Compound; Space group; Functional; Remark; E_f [eV atom⁻¹]
Sn3Pb2Si; P3m1; PBEsol; -; 0.22
Co2CuIn; P4/mmm; PBEsol; doubtful: it relaxed to a cell whose proportions differ from the given one's by over 8%; 0.20